melt-quenched amorphous InGaZnO4 (quench rate 270 K/ps), Zn atom (bonded to 4 O; 3.78 Å from the defect) at an O vacancy holding one H (charge -1; as H on metal; the missing O was bonded to 2 In and 1 Ga; nearest metals Ga at 1.6 Å, In at 2.1 Å, In at 2.7 Å, Ga at 3.5 Å and Ga at 3.6 Å) by HSE06 on r2SCAN geometries (remark: such values missed their lab check; a learned potential made the glass; it may ionize in a larger cell; metals trap two of the electrons, and in HSE06 such forms are almost never as stable as charge +1) => C_Q(⁶⁷Zn) -22.1 MHz